When HBr/hexagonal La2O3(0001) at 7.5 HBr nm⁻², from the clean surface (cell area 1.20 nm²) is calculated with r²SCAN+rVV10 (remark: a rebuilt layer, which a real surface needn't reach; from a provisional projection), the average ICOHP of the intact O–La back bonds before surface modification (lifted surface O bonded to 1 added H) is -4.56 eV and the average ICOHP of the intact O–La back bonds after modification for a lifted surface O atom bonded to 1 added H is -2.84 eV.